Calculated properties

ωB97M-V/SMD//B3LYP-D4 predicts that Si-O bond cleavage in Si(OH)F₂-OH by HF₂⁻ in aqueous solution (microsolvated by 3 extra waters, 1 mol/L etchant, associative route) (remark: this method missed its lab check) has a gas-phase ΔE_el part of the activation Gibbs energy at 25 °C of 21.4 kJ/mol, a continuum solvation term of the activation Gibbs energy ΔG‡ at 25 °C of 16.8 kJ/mol, a ZPE correction to the activation free energy at 25 °C of -6.6 kJ/mol, a thermal enthalpy term in the activation free energy at 25 °C of 2.9 kJ/mol and a −TΔS contribution to ΔG‡ at 25 °C of -7.3 kJ/mol. ωB97M-V/SMD//B3LYP-D4 gives Si–O bond cleavage in Si(OSiH₃)F₂-OSiH₃ (a cluster model of SiO₂) by HF₂⁻ in aqueous solution (microsolvated by 2 extra waters, 1 mol/L etchant, associative route) (remark: this method missed its lab check) a gas-phase ΔE_el part of the activation Gibbs energy at 25 °C of -37.5 kJ/mol, a continuum solvation term of the activation Gibbs energy ΔG‡ at 25 °C of -8.1 kJ/mol, a ZPE correction to the activation free energy at 25 °C of 9.6 kJ/mol, a thermal enthalpy term in the activation free energy at 25 °C of -4.3 kJ/mol and a −TΔS contribution to ΔG‡ at 25 °C of 65.8 kJ/mol. ωB97M-V/SMD//B3LYP-D4 gives Ga–P bond cleavage in Ga(OH)₂(H₂O)-PH₂ (a cluster model of GaP) by H₃PO₄ in aqueous solution (pathway with the entering group first bound to the metal, at 1 M etchant with 2 more explicit waters) (remark: this method missed its lab check; the metal has fewer neighbors than in many solids, so may react far more easily than its film; the metal may hold too few waters; ωB97M-V's barriers on metals are below measured ones) a gas-phase ΔE_el part of the activation Gibbs energy at 25 °C of 98.6 kJ/mol, a continuum solvation term of the activation Gibbs energy ΔG‡ at 25 °C of -20.3 kJ/mol, a ZPE correction to the activation free energy at 25 °C of -13.7 kJ/mol, a thermal enthalpy term in the activation free energy at 25 °C of -2.0 kJ/mol and a −TΔS contribution to ΔG‡ at 25 °C of 4.1 kJ/mol. ωB97M-V/SMD//B3LYP-D4 predicts that Si–C bond scission in Si(CH₃)(OH)₂-CH₃, a molecular model of low-k organosilicate glass, via acidic hydrolysis with H₃O⁺ in water (3 more waters included explicitly, 1 mol dm⁻³ etchant, proceeds dissociatively) (remark: this method missed its lab check; probably too high, as the hydronium must stay beside the bond) has a gas-phase ΔE_el part of the activation Gibbs energy at 25 °C of 46.0 kJ/mol, a continuum solvation term of the activation Gibbs energy ΔG‡ at 25 °C of 55.8 kJ/mol, a ZPE correction to the activation free energy at 25 °C of 2.9 kJ/mol, a thermal enthalpy term in the activation free energy at 25 °C of -4.8 kJ/mol and a −TΔS contribution to ΔG‡ at 25 °C of 62.0 kJ/mol. ωB97M-V/SMD//B3LYP-D4 predicts that the aqueous cleavage of the Si-O bond of Si(OH)3-OH by water (helped by NH4⁺) (microsolvated by 3 extra waters, 1 mol/L etchant, associative route) (remark: this method missed its lab check) has a gas-phase ΔE_el part of the activation Gibbs energy at 25 °C of 1.7 kJ/mol, a continuum solvation term of the activation Gibbs energy ΔG‡ at 25 °C of 11.9 kJ/mol, a ZPE correction to the activation free energy at 25 °C of 18.4 kJ/mol, a thermal enthalpy term in the activation free energy at 25 °C of -7.0 kJ/mol and a −TΔS contribution to ΔG‡ at 25 °C of 66.1 kJ/mol. ωB97M-V/SMD//B3LYP-D4 gives the aqueous cleavage of the Si-N bond of Si(NHSiH3)3-NH2 (a cluster model of silicon nitride) by water (helped by HF) (3 further explicit waters, etchant at 1 mol/L, associative path) (remark: this method missed its lab check; another of the molecules may react from a side branch more easily; ωB97M-V's Si-N barriers are far below those from measured etch rates) a gas-phase ΔE_el part of the activation Gibbs energy at 25 °C of 31.3 kJ/mol, a continuum solvation term of the activation Gibbs energy ΔG‡ at 25 °C of -2.1 kJ/mol, a ZPE correction to the activation free energy at 25 °C of 4.3 kJ/mol, a thermal enthalpy term in the activation free energy at 25 °C of -5.1 kJ/mol and a −TΔS contribution to ΔG‡ at 25 °C of 13.2 kJ/mol. ωB97M-V/SMD//B3LYP-D4 predicts that the aqueous cleavage of the Mo-O bond of MoO2(OH)-OMoO2OH (a cluster model of MoO3) by HF2⁻ (3 further explicit waters, etchant at 1 mol/L, a path on which the metal first binds the new group) (remark: this method missed its lab check; a lower path may exist; the metal has fewer neighbors than in many solids, so may react far more easily than its film; the metal may hold too few waters; ωB97M-V's barriers on metals are below measured ones; forms with a further bridge, which can be much lower, were left out) has a gas-phase ΔE_el part of the activation Gibbs energy at 25 °C of 29.6 kJ/mol, a continuum solvation term of the activation Gibbs energy ΔG‡ at 25 °C of -6.9 kJ/mol, a ZPE correction to the activation free energy at 25 °C of -1.8 kJ/mol, a thermal enthalpy term in the activation free energy at 25 °C of -5.7 kJ/mol and a −TΔS contribution to ΔG‡ at 25 °C of 10.7 kJ/mol. ωB97M-V/SMD//B3LYP-D4 predicts that Sc–N bond cleavage in ScF₂(H₂O)-NHSc(OH)₂(H₂O) (a cluster model of ScN) by HF₂⁻ in aqueous solution (pathway with the entering group first bound to the metal, at 1 M etchant with 3 more explicit waters) (remark: this method missed its lab check; the metal has fewer neighbors than in many solids, so may react far more easily than its film; the metal may hold too few waters; ωB97M-V's barriers on metals are below measured ones; forms with a further bridge, which can be much lower, were left out) has a gas-phase ΔE_el part of the activation Gibbs energy at 25 °C of 25.1 kJ/mol, a continuum solvation term of the activation Gibbs energy ΔG‡ at 25 °C of 23.8 kJ/mol, a ZPE correction to the activation free energy at 25 °C of -4.6 kJ/mol, a thermal enthalpy term in the activation free energy at 25 °C of -3.8 kJ/mol and a −TΔS contribution to ΔG‡ at 25 °C of 6.9 kJ/mol. ωB97M-V/SMD//B3LYP-D4 predicts that the aqueous cleavage of the Si-O bond of Si(OH)3-OPO(OH)2 (a cluster model of phosphosilicate glass) by two HF (3 further explicit waters, etchant at 1 mol/L, its parts already together, associative path) (remark: this method missed its lab check) has a gas-phase ΔE_el part of the activation Gibbs energy at 25 °C of 46.3 kJ/mol, a continuum solvation term of the activation Gibbs energy ΔG‡ at 25 °C of -22.4 kJ/mol, a ZPE correction to the activation free energy at 25 °C of 2.0 kJ/mol, a thermal enthalpy term in the activation free energy at 25 °C of -2.5 kJ/mol and a −TΔS contribution to ΔG‡ at 25 °C of 5.3 kJ/mol. ωB97M-V/SMD//B3LYP-D4 predicts that the aqueous cleavage of the Si-O bond of Si(OSiH3)2(OH)-OH (a cluster model of SiO2) by two HF (3 further explicit waters, etchant at 1 mol/L, its parts already together, associative path) (remark: this method missed its lab check) has a gas-phase ΔE_el part of the activation Gibbs energy at 25 °C of -20.1 kJ/mol, a continuum solvation term of the activation Gibbs energy ΔG‡ at 25 °C of 1.4 kJ/mol, a ZPE correction to the activation free energy at 25 °C of 16.7 kJ/mol, a thermal enthalpy term in the activation free energy at 25 °C of -4.3 kJ/mol and a −TΔS contribution to ΔG‡ at 25 °C of 66.7 kJ/mol. ωB97M-V/SMD//B3LYP-D4 predicts that Al–P bond cleavage in AlCl₂(H₂O)-PH₂ (a cluster model of AlP) by OH⁻ in aqueous solution (3 extra explicit H2O, [etchant] = 1 M, hydrolysis pathway) (remark: this method missed its lab check; a lower path may exist; the metal has fewer neighbors than in many solids, so may react far more easily than its film; the metal may hold too few waters; ωB97M-V's barriers on metals are below measured ones) has a gas-phase ΔE_el part of the activation Gibbs energy at 25 °C of 70.3 kJ/mol, a continuum solvation term of the activation Gibbs energy ΔG‡ at 25 °C of -22.7 kJ/mol, a ZPE correction to the activation free energy at 25 °C of -5.4 kJ/mol, a thermal enthalpy term in the activation free energy at 25 °C of -2.8 kJ/mol and a −TΔS contribution to ΔG‡ at 25 °C of 6.7 kJ/mol. ωB97M-V/SMD//B3LYP-D4 predicts that the aqueous-phase reaction of F⁻ with Si(SiH₃)F₂-SiH₃ (Si cluster model) that breaks the Si-Si bond (microsolvated by 6 extra waters, 1 mol/L etchant, associative route) (remark: this method missed its lab check) has a gas-phase ΔE_el part of the activation Gibbs energy at 25 °C of 65.3 kJ/mol, a continuum solvation term of the activation Gibbs energy ΔG‡ at 25 °C of -7.1 kJ/mol, a ZPE correction to the activation free energy at 25 °C of -4.4 kJ/mol, a thermal enthalpy term in the activation free energy at 25 °C of -5.2 kJ/mol and a −TΔS contribution to ΔG‡ at 25 °C of 12.3 kJ/mol. ωB97M-V/SMD//B3LYP-D4 predicts that Y–O bond cleavage in Y(OH)F(H₂O)-OY(OH)₂(H₂O) (a cluster model of Y₂O₃) by HCl in aqueous solution (pathway with the new ligand coordinating to the metal first, 3 additional explicit waters, preformed etchant complex at 1 mol/L) (remark: this method missed its lab check; the metal has fewer neighbors than in many solids, so may react far more easily than its film; the metal may hold too few waters; ωB97M-V's barriers on metals are below measured ones; forms with a further bridge, which can be much lower, were left out) has a gas-phase ΔE_el part of the activation Gibbs energy at 25 °C of 39.0 kJ/mol, a continuum solvation term of the activation Gibbs energy ΔG‡ at 25 °C of 8.2 kJ/mol, a ZPE correction to the activation free energy at 25 °C of -1.2 kJ/mol, a thermal enthalpy term in the activation free energy at 25 °C of -4.5 kJ/mol and a −TΔS contribution to ΔG‡ at 25 °C of 8.5 kJ/mol. ωB97M-V/SMD//B3LYP-D4 predicts that scission of the Si-O bond of Si(OH)₃-OSi(CH₃)₃ by water in aqueous medium, with Si(OH)₃-OSi(CH₃)₃ a cluster model of a silylated oxide or low-k film (associative pathway in pure water, 3 extra explicit H2O) (remark: this method missed its lab check) has a gas-phase ΔE_el part of the activation Gibbs energy at 25 °C of 17.2 kJ/mol, a continuum solvation term of the activation Gibbs energy ΔG‡ at 25 °C of 11.2 kJ/mol, a ZPE correction to the activation free energy at 25 °C of 16.8 kJ/mol, a thermal enthalpy term in the activation free energy at 25 °C of -6.8 kJ/mol and a −TΔS contribution to ΔG‡ at 25 °C of 60.5 kJ/mol. ωB97M-V/SMD//B3LYP-D4 gives bond-breaking attack by aqueous F⁻ on the Si–O bond of the Hf-silicate model cluster Si(OH)₃–OHf(OH)₃ (microsolvated by 3 extra waters, 1 mol/L etchant, associative route) (remark: this method missed its lab check; the metal has fewer neighbors than in many solids, so may react far more easily than its film; the metal may hold too few waters; forms with a further bridge, which can be much lower, were left out) a gas-phase ΔE_el part of the activation Gibbs energy at 25 °C of 98.5 kJ/mol, a continuum solvation term of the activation Gibbs energy ΔG‡ at 25 °C of -21.7 kJ/mol, a ZPE correction to the activation free energy at 25 °C of -15.9 kJ/mol, a thermal enthalpy term in the activation free energy at 25 °C of -2.1 kJ/mol and a −TΔS contribution to ΔG‡ at 25 °C of 4.7 kJ/mol. ωB97M-V/SMD//B3LYP-D4 gives the Zr-O bond scission of Zr(OSiH₃)₂(OH)-OSiH₃ by water in aqueous solution, as a cluster model of Zr silicate (pure-water hydrolysis, 3 explicit water molecules added) (remark: this method missed its lab check; the metal has fewer neighbors than in many solids, so may react far more easily than its film; the metal may hold too few waters; ωB97M-V's barriers on metals are below measured ones; forms with a further bridge, which can be much lower, were left out) a gas-phase ΔE_el part of the activation Gibbs energy at 25 °C of 36.6 kJ/mol, a continuum solvation term of the activation Gibbs energy ΔG‡ at 25 °C of 15.0 kJ/mol, a ZPE correction to the activation free energy at 25 °C of -3.1 kJ/mol, a thermal enthalpy term in the activation free energy at 25 °C of -2.9 kJ/mol and a −TΔS contribution to ΔG‡ at 25 °C of 6.3 kJ/mol.